DFT results

| compound | method | remark | step-down hop rate per path at 25 °C [s⁻¹] | step-down hop rate per path at 100 °C [s⁻¹] | step-down hop rate per path at 250 °C [s⁻¹] | step-down hop rate per path at 400 °C [s⁻¹] |
|---|---|---|---|---|---|---|
| single Nb atom adsorbed at a close-packed step of Ag(100) | transition-state theory on PBEsol with r2SCAN+rVV10's prefactor | the same calculation in r2SCAN+rVV10 missed its lab check on barriers; the adatom is metastable, as it's lower once it enters or rearranges the surface | 2.6e-08 | 0.00029 | 12 | 4200 |
| a single Mo adatom at a B step (with a triangular microfacet) of Re(0001) | transition-state theory on RPBE with r2SCAN+rVV10's prefactor | the same calculation in r2SCAN+rVV10 missed its lab check on barriers | 7.9e-10 | 1.8e-05 | 1.7 | 980 |